Simulation summary

With transition-state theory with Eckart tunneling on ωB97M-V//ωB97X-D3(BJ), we obtain for the gas-phase protolysis WHF5 + H2 → WH2F4 + HF (remark: this method missed its lab check on rates) a log10(k_∞/cm³ molecule⁻¹ s⁻¹) at 100 °C of -27.8, a log10(k_∞/cm³ molecule⁻¹ s⁻¹) at 200 °C of -24.6, a log10(k_∞/cm³ molecule⁻¹ s⁻¹) at 300 °C of -22.5 and a log10(k_∞/cm³ molecule⁻¹ s⁻¹) at 400 °C of -20.9.
Calculations on the ligand transfer F* + PCl3 → Cl* + PFCl2, which hands Cl to a top Si atom (originally bonded to 3 O and 1 F) on α-cristobalite SiO2(101) slab with a surface concentration of 4.9 F atoms per nm² (periodic surface cell, 1.63 nm² in area) with transition-state theory on ωB97M-V//r2SCAN+rVV10 (remark: r2SCAN+rVV10 missed its lab check on barriers) yield a log10 of the rate of passing over the activation barrier in s⁻¹ per available site, gas reactant at 1 Torr, 150 °C of -21.8, a log10 of the rate of passing over the activation barrier in s⁻¹ per available site, gas reactant at 1 Torr, 250 °C of -17.4, a log10 of the rate of passing over the activation barrier in s⁻¹ per available site, gas reactant at 1 Torr, 350 °C of -14.4, a log10 of the first-order rate constant in s⁻¹ for reaction of the adsorbed reactant at 150 °C of -14.5, a log10 of the first-order rate constant in s⁻¹ for reaction of the adsorbed reactant at 250 °C of -9.4 and a log10 of the first-order rate constant in s⁻¹ for reaction of the adsorbed reactant at 350 °C of -6.0.
Calculations on Ti(CH3)Cl3* + AlH2* → Ti(CH3)Cl2* + AlH2Cl* on Al3Ti(110) (Al termination) with harmonic transition-state theory on r2SCAN+rVV10//rev-vdW-DF2 (remark: the same calculation in rev-vdW-DF2 missed its lab check on barriers; may include the slab's own magnetism) yield a log10 of the site-normalized forward rate constant in s⁻¹ at unit coverages, 200 °C of 9.6, a log10 of the site-normalized forward rate constant in s⁻¹ at unit coverages, 300 °C of 10.2, a log10 of the site-normalized forward rate constant in s⁻¹ at unit coverages, 400 °C of 10.5 and a log10 of the backward rate constant in site⁻¹ s⁻¹ at 300 °C and unit coverages of 9.2.
Calculations on one N2 molecule in non-crystalline CaMgSi2O6 (at the minimum-energy site of one simulation cell, centre 1.94 Å from the closest atom of the guest-free glass, closest contact N···Mg = 2.33 Å) with PBE0-D3(BJ) on r2SCAN+rVV10 geometries (remark: not checked against measurements; a learned potential made the glass; bonds of the glass change) yield a solution energy (relative to the free gas, negative if bound) of 0.75 eV.
With transition-state theory on r2SCAN+rVV10, we obtain for the reaction P=O + HCl → P(Cl)-OH of one molecule with one P=O bond in P-doped amorphous SiO2 (PSG) with eight Si atoms for every P atom (simulation cell Si32P4O74) (attack on P at one representative 1.45 Å double bond whose O is attached to 1 P, with P–O distances of 1.45, 1.57, 1.57 and 1.58 Å around the attacked atom) (remark: not checked against measurements; the glass is a bond-switching model; no tunnelling or back reaction) a log10 of the attempt frequency in s⁻¹ at 900 °C, including the zero-point energy factor of 12.7.
With r²SCAN, we obtain for a defect pair of a F interstitial and P at the Si position in zinc-blende SiGe (an ordered alloy, charge 0, Cs symmetry, local vibrational mode: the 5th highest of 7, in a phonon gap) an angular deviation from ⟨110⟩ of the motion of the fluorine atom in the defect of 18 °.
With HSE06 ΔSCF on r2SCAN+rVV10 geometries, we obtain for a Si atom (in ClH2Si; bonded to 2 H and Cl, and to O of the surface) of the adsorbed product of the step O-H* + SiH2Cl2 → O-SiH2Cl* + HCl on hydroxylated wurtzite ZnO(10-10), with 3.0 terminal OH, 3.0 bridging OH and 3.0 H2O per nm² (coverage 0.75 per nm²) (remark: its lab check passed, but had no case like this; the product may have lower forms) a Si 2p3/2 core-level binding energy (CLBE, from the surface's pre-adsorption vacuum level, aligned to one measured peak) of 106.63 eV.
With PBEsol on HSE06 geometries, we obtain for a defect pair of Ta at the Hf position and Sr at the Hf position in baddeleyite-type hafnium(IV) oxide (charge 0, spin 1/2, about C1 symmetry, nucleus: Hf with 7 O at 1.97 to 2.41 Å, 2.09 Å from the atom with the most spin) (remark: the isotropic part lacks core polarization) a ¹⁷⁷Hf isotropic hyperfine parameter a_iso of -16.1 MHz and a dipolar ¹⁷⁷Hf hyperfine coupling constant T (A∥ = a_iso + 2T) of -0.95 MHz.
With r2SCAN+rVV10, we obtain for the etch step (*Ge)2GeBr2 → the surface without it + GeBr2(g) (GeBr2 leaving; once the site has reacted with 1 HBr) on Br/Ge(111) at a coverage of one Br on every top-layer Ge atom (simulation box with 1.25 nm² in-plane area) (remark: not checked against measurements; includes the relief of any strain from the step before; includes the strain of a crowded layer) a reaction energy with the products still on the surface, before desorption of -0.09 eV.
With ωB97M-V/C-PCM//B3LYP-D4, we obtain for OH⁻ attack on an In(OH)2(H2O)-AsH2 cluster representing InAs with In–As bond rupture in aqueous medium (hydrolytic alternative pathway (not the lowest found), 2 added explicit waters, etchant concentration 1 M) (remark: this method missed its lab check; a structure keeps a stray imaginary mode; the vibrations don't confirm a saddle; the metal has fewer neighbors than in many solids, so may react far more easily than its film; the metal may hold too few waters; ωB97M-V's barriers on metals are below measured ones) a Gibbs energy of activation at 25 °C taken as the largest increase from the reactants or any preceding minimum of 171.0 kJ/mol.
Calculations on a Ga atom (neighbours O at 1.80, 1.86 and 1.87 Å; nearest metal Zn at 2.66 Å; 2.66 Å from the defect) with the most spin in its sphere at an O vacancy holding one H (charge 0; as H on metal; the missing O was bonded to 2 In and 2 Zn; nearest metals In at 2.0 Å, Zn at 2.2 Å, Zn at 2.2 Å, In at 2.2 Å and Ga at 2.7 Å) in amorphous InGaZnO4 of low density (5.24 g/cm³) with HSE06 on r2SCAN geometries (remark: not checked against measurements; a learned potential made the glass; it may ionize in a larger cell; this method's Ga and In couplings were 30 to 70% too small in two measured radicals; the isotropic part lacks core polarization; this form is never the stable one in HSE06) yield a Ga-69 isotropic HFCC of 1593 MHz, a ⁶⁹Ga hyperfine tensor eigenvalue closest to zero of 1521 MHz, an intermediate-magnitude ⁶⁹Ga A-tensor principal component of 1526 MHz and a ⁶⁹Ga hyperfine tensor eigenvalue of greatest magnitude of 1732 MHz.
Calculations on O on Se's site next to P on Se's site in 2H-WSe2 (P63/mmc) (2H polytype, at the measured lattice, charge 0, C1 symmetry, local vibrational mode: the 6th highest of 7, mainly a stretch of W-P) with r²SCAN yield a KE(defect P)/KE(mode) of 0.87, a fraction of the mode's kinetic energy on a W atom 2.42 Å from the defect's P atom of 0.10 and a tilt of the defect P atom's oscillation direction away from the c-axis of 70 °.